DFT (r2SCAN) run on cubic PbP in Fm3̄m finished: ρ = 8.24 g/cm³, E_coh = 2.98 eV/atom, density of states at the Fermi level = 0.352 per eV per atom